When ordered Na$_{0.5}$Li$_{0.5}$NbS$_{2}$ in P-3m1 is calculated with PBEsol+DMFT, the long-time d-shell moment in the paramagnet (maximum over sites) is 0.042 μ_B and the maximum short-time (τ = 0) d-shell moment is 1.654 μ_B. We ran DFT (PBEsol) on CsLiSO4 in F-43m and found that its ν$_{VRH}$ is 0.294, its v$_{L}$ (polycrystal) is 4.512 km/s, its speed of sound (shear waves, polycrystal) is 2.438 km/s and its elastic Debye temperature θ$_{D}$ is 316.1 K. When MgCu$_{4}$Zn$_{2}$Ga in P4/mmm is calculated with hybrid DFT (HSE06), the density of states within about 0.2 eV of the Fermi energy is 0.198 states/eV per atom. When Ir$_{5}$Pt in Cmmm is calculated with HSE12s, the computed bandgap is 0.00 eV. When Sr6SnGeNF in F-43m is calculated with hybrid DFT (HSE06), the formation energy is -1.15 eV per atom. We ran HSEsol on InGaBAs3 in Imm2 and found that its computed E$_{g}$^dir is 0.672 eV. When Cs3NaAu4 in Pm-3m is calculated with hybrid DFT (HSE06), the mass density is 5.355 g/cm³, the mean NN distance is 3.606 angstrom, the a is 7.212 angstrom and the ⟨d$_{NN}$⟩ (Na site, 6-fold coordination) is 3.606 angstrom. When Co$_{2}$Pt$_{2}$Al in C2/m is calculated with MACE-MPA-0 (machine-learned potential), the formation energy is -0.40 eV per atom. When MoSi2-type Au2Al in I4/mmm (-1% biaxial strain in the (001) plane) is calculated with WC, the density of states within about 0.2 eV of the Fermi energy is 0.231 states/eV per atom and the mean carrier speed at the Fermi energy is 11.66 10⁵ m/s. When CdLa3O in Pm-3m (+1% uniaxial strain along [110]) is calculated with hybrid DFT (HSE06), the cell volume per atom is 26.5 Å³/atom. We ran DFT (LDA) on IGZO (InGaZnO$_{4}$) in R3m (uniaxial ε_[1-100] = +1.5%, ε$_{⊥}$ = 0) and found that its computed E$_{g}$^dir is 1.276 eV. Measurements on unstrained InGaZnO4 (R-3m) find a band gap of 3.5 eV (single crystal). When Sc$_{2}$Pd$_{2}$HgAu in Amm2 is calculated with DFT (r2SCAN), the density of states within about 0.2 eV of the Fermi energy is 0.433 states/eV per atom. When potassium diiodoaurate (KAuI$_{2}$) in C2/m is calculated with B1WC, the computed E$_{g}$^dir is 4.100 eV. When aluminum antimonate (AlSbO$_{4}$) in Cmmm (fixed AlAsO$_{4}$ cell) is calculated with hybrid DFT (HSE06), the computed bandgap is 5.49 eV. When ordered Rb$_{0.5}$Na$_{0.5}$GeH$_{3}$ in Pm is calculated with SCAN0, the computed E$_{g}$^dir is 3.812 eV. We ran DFT (PBEsol) on MgZrTeO$_{6}$ in P312 (+3% equibiaxial strain in (11-20), other strain components zero) and found that its lowest ω$_{opt}$(Γ) (< 0 if imaginary) is 67.81 1/cm. When ordered Ga$_{0.8}$Al$_{0.2}$P$_{0.2}$As$_{0.8}$ in R3m is calculated with DFT (LDA), the formation energy is -0.38 eV per atom. We ran PET-OMAD-S (machine-learned potential) on SbInSe$_{2}$ in R-3m and found that its cell volume per atom is 26.2 Å³/atom. When ordered Ga$_{0.75}$Al$_{0.25}$P$_{0.5}$Sb$_{0.5}$ in P3m1 is calculated with DFT (LDA) (remark: doubtful: it includes the strain energy of another functional's geometry), the formation energy is -0.19 eV per atom. We ran LC-ωPBE on BeZnSi$_{2}$Sb$_{3}$P in P1 and found that its computed bandgap is 5.32 eV. When TaRhPtCu in F-43m is calculated with DFT (r2SCAN), the cell volume per atom is 14.7 Å³/atom. We ran PET-OMat-S (machine-learned potential) on Ti$_{3}$VO$_{6}$ in R3 and found that its B$_{0}$ is 187 GPa. We ran TPSS on SrMg$_{3}$Ag$_{2}$ in P6/mmm (remark: doubtful: it includes the strain energy of another functional's geometry) and found that its formation energy is -0.17 eV per atom. When PdNiAs in P-62m is calculated with DFT (r2SCAN) (remark: without LO-TO splitting), the highest-frequency Γ mode without LO–TO splitting is 242 1/cm. We ran DFT (r2SCAN) on Na$_{3}$Tl$_{2}$Br$_{5}$ in C2/m and found that its a is 15.68 angstrom, its b lattice parameter is 4.368 angstrom, its length of lattice vector c is 11.21 angstrom, its mass density is 4.667 g/cm³, its mean NN distance is 2.975 angstrom and its β angle of the conventional unit cell is 125.6 degrees. When NbWSbP in Imm2 is calculated with DFT (LDA), the density of states within about 0.2 eV of the Fermi energy is 0.422 states/eV per atom and the mean carrier speed at the Fermi energy is 4.675 10⁵ m/s. We ran DFT (PBEsol) on Zr$_{2}$N in R-3m and found that its cell volume per atom is 15.9 Å³/atom. We ran DFT (LDA) on TiTa$_{2}$Ge$_{6}$ in C222 (remark: doubtful: it includes the strain energy of another functional's geometry) and found that its formation energy is -0.40 eV per atom. We ran PET-OMat-S (machine-learned potential) on Mn2CuSi in P4/mmm and found that its B$_{0}$ is 144 GPa. We ran DFT (r2SCAN) on BaTiP$_{2}$S$_{8}$ in P-3 (biaxial ε$_{∥}$ = +4.5%, (0001) plane) and found that its lowest ω$_{opt}$(Γ) (< 0 if imaginary) is 40.57 1/cm. When B$_{2}$NP in P-4m2 is calculated with DFT (r2SCAN), the directionally averaged hole effective mass (harmonic mean) is 0.310 m₀. When Ga3AlSb4 in Pm is calculated with DFT (PBEsol), the lowest ω$_{opt}$(Γ) (< 0 if imaginary) is 37.44 1/cm.